| Compound | Symmetry | Functional | Remark | Result |
|---|---|---|---|---|
| La$_2$CuTi$_3$O$_{10}$ | I$\bar{4}$m2, No. 119 | r²SCAN | has imaginary modes | phonon ω$_{min}$ (imaginary modes negative) -196 1/cm; phonon cutoff frequency 886 1/cm; highest Γ-point LO phonon wavenumber 813 1/cm |
| Ag$_2$VF$_8$ | C2/m, No. 12 | r²SCAN+rVV10 | has imaginary modes | phonon ω$_{min}$ (imaginary modes negative) -66 1/cm |
| Rb$_4$As$_2$S$_5$ | Cm, No. 8 | r²SCAN+rVV10 | has imaginary modes | phonon ω$_{min}$ (imaginary modes negative) -27 1/cm; phonon cutoff frequency 404 1/cm; highest Γ-point LO phonon wavenumber 404 1/cm |
| BaPdO$_2$ | Cmcm, No. 63 | r²SCAN | has imaginary modes | phonon ω$_{min}$ (imaginary modes negative) -55 1/cm; phonon cutoff frequency 548 1/cm; highest Γ-point LO phonon wavenumber 545 1/cm |
| Sr₃FeMoO₇ | I4mm | r²SCAN+U | has imaginary modes | phonon ω$_{min}$ (imaginary modes negative) -52 1/cm; phonon cutoff frequency 863 1/cm; highest Γ-point LO phonon wavenumber 809 1/cm |
| Zr$_3$Al$_3$C$_5$ | P6$_3$/mmc, No. 194 | r²SCAN | has imaginary modes | phonon ω$_{min}$ (imaginary modes negative) -53 1/cm; phonon cutoff frequency 816 1/cm |
| C$_{16}$H$_{20}$CoO$_{10}$ | P$\bar{1}$, No. 2 | r²SCAN+rVV10 | has imaginary modes | phonon ω$_{min}$ (imaginary modes negative) -42 1/cm; phonon cutoff frequency 3593 1/cm; highest Γ-point LO phonon wavenumber 3588 1/cm |
| AgFeCr2O8 | P-3m1 | r²SCAN+U | has imaginary modes | phonon ω$_{min}$ (imaginary modes negative) -80 1/cm; phonon cutoff frequency 1036 1/cm |
| alpha-MnMoO$_4$ | - | r²SCAN+U | has imaginary modes | phonon ω$_{min}$ (imaginary modes negative) -39 1/cm; phonon cutoff frequency 986 1/cm; highest Γ-point LO phonon wavenumber 985 1/cm |
| ScGaO$_3$ | P6$_3$/mmc, No. 194 | r²SCAN | has imaginary modes | phonon ω$_{min}$ (imaginary modes negative) -108 1/cm; phonon cutoff frequency 720 1/cm; highest Γ-point LO phonon wavenumber 720 1/cm |
| AgAu$_3$S$_2$ | R$\bar{3}$m, No. 166 | r²SCAN+rVV10 | has imaginary modes | phonon ω$_{min}$ (imaginary modes negative) -10 1/cm; phonon cutoff frequency 396 1/cm; highest Γ-point LO phonon wavenumber 395 1/cm |
| siliceous ferrierite (SiO$_2$) | Immm, No. 71 | r²SCAN | has imaginary modes | phonon ω$_{min}$ (imaginary modes negative) -45 1/cm; phonon cutoff frequency 1283 1/cm; highest Γ-point LO phonon wavenumber 1279 1/cm |
| Ba2AlZrS5 | Cmc21 | r²SCAN+rVV10 | has imaginary modes | phonon ω$_{min}$ (imaginary modes negative) -105 1/cm; phonon cutoff frequency 505 1/cm |
| MoO2F2 | Pmc21 | r²SCAN+rVV10 | has imaginary modes | phonon ω$_{min}$ (imaginary modes negative) -50 1/cm; phonon cutoff frequency 1050 1/cm |
| Sr$_2$Sc$_2$O$_5$ | C2/m, No. 12 | r²SCAN | has imaginary modes | phonon ω$_{min}$ (imaginary modes negative) -33 1/cm; phonon cutoff frequency 717 1/cm; highest Γ-point LO phonon wavenumber 717 1/cm |
| Zn$_3$O(SO$_4$)$_2$ | P2$_1$/m, No. 11 | r²SCAN | has imaginary modes | phonon ω$_{min}$ (imaginary modes negative) -39 1/cm; phonon cutoff frequency 1301 1/cm; highest Γ-point LO phonon wavenumber 1301 1/cm |
| NaBa$_2$Nb$_5$O$_{15}$ | P4bm, No. 100 | r²SCAN | has imaginary modes | phonon ω$_{min}$ (imaginary modes negative) -79 1/cm; phonon cutoff frequency 937 1/cm |
| K$_3$Nb$_3$Si$_2$O$_{13}$ | P$\bar{6}$2c, No. 190 | r²SCAN | has imaginary modes | phonon ω$_{min}$ (imaginary modes negative) -207 1/cm; phonon cutoff frequency 1152 1/cm; highest Γ-point LO phonon wavenumber 1152 1/cm |
| Ca$_2$CuF$_8$ | C2/m, No. 12 | r²SCAN | has imaginary modes | phonon ω$_{min}$ (imaginary modes negative) -49 1/cm |
| K$_3$NaFeCl$_6$ | C2/c, No. 15 | r²SCAN+U+rVV10 | has imaginary modes | phonon ω$_{min}$ (imaginary modes negative) -48 1/cm; phonon cutoff frequency 263 1/cm; highest Γ-point LO phonon wavenumber 263 1/cm |
| Sc$_2$(SO$_4$)$_3$ | R$\bar{3}$c, No. 167 | r²SCAN | has imaginary modes | phonon ω$_{min}$ (imaginary modes negative) -34 1/cm; phonon cutoff frequency 1293 1/cm; highest Γ-point LO phonon wavenumber 1293 1/cm |
| CrTiNbO$_6$ | P4$_2$nm, No. 102 | r²SCAN+U | has imaginary modes | phonon ω$_{min}$ (imaginary modes negative) -63 1/cm; phonon cutoff frequency 826 1/cm |
| SrGe(AsO4)2 | C2/m | r²SCAN | has imaginary modes | phonon ω$_{min}$ (imaginary modes negative) -50 1/cm; phonon cutoff frequency 965 1/cm; highest Γ-point LO phonon wavenumber 965 1/cm |
| Zr2S3 | C2/m | r²SCAN | has imaginary modes | phonon ω$_{min}$ (imaginary modes negative) -72 1/cm; phonon cutoff frequency 380 1/cm |